We ran r²SCAN on Bi on Cd's site in zinc-blende CdS (F-43m) and found that its distance from the Bi atom to its nearest neighbour, S (charge 0) is 2.67 Å and its displacement of the Bi atom from the lattice site (charge 0) is 0.73 Å.